First-principles data

lead sodium oxide (PbNaO2) (P4/mmm) by MACE-MPA-0 (machine-learned potential) => volume 14 Å^3/atom
Hg2SSe (R3m) by MACE-MPA-0 (machine-learned potential) => volume 29 Å^3/atom
tin silicide (SnSi7) (R3) by DFT (LDA) => volume 19 Å^3/atom
SrGa2Al2 (Imm2) by DFT-PBE => volume 22 Å^3/atom